First-principles data

C6H2B2Cl2Te4 (P-1, triclinic), at 2 GPa; HSE06+D3; theoretical band gap: 2.37 eV